Calculated properties

Within r2SCAN, AgAlS2 (Pna21) is found to have an energy of formation of -0.93 eV per atom.